DFT results

## orthorhombic AuI (gold(I) iodide) in Fddd, Cl-for-I substitution ($\mathrm{Cl_{I}}$), 1 of 16 replaced
rVV10 results
substitution energy E$_{sub}$: -0.13 eV